crystal & symmetry & functional & cell volume per atom [A^3/atom] \\
\hline
YLuAu₆ & Pmm2 & DFT-PBEsol & 18.8 \\